Computed values

W(CH3)Br adsorbed on W(110)
functional: rev-vdW-DF2
longest C–H bond in the adsorbed species: 1.15 Å

CH3Cl adsorbed on Ni/Si-terminated NiSi(111)
functional: rev-vdW-DF2
longest C–H bond in the adsorbed species: 1.10 Å
d(C–Cl) in the adsorbate: 1.81 Å

CH3F adsorbed on Si-terminated MnP-type RhSi(011) (axes b < a < c)
functional: rev-vdW-DF2
longest C–H bond in the adsorbed species: 1.10 Å
d(C–F) in the adsorbate: 1.43 Å

C2H6 adsorbed on Ir(111)
functional: rev-vdW-DF2
longest C–H bond in the adsorbed species: 1.12 Å
C–C bond distance in the adsorbate: 1.52 Å

Zr(CH2)(CH3) adsorbed on Si-terminated ZrSi2(021) (axes c < a < b)
functional: rev-vdW-DF2
longest C–H bond in the adsorbed species: 1.16 Å
d(Zr–H) in the adsorbate: 2.24 Å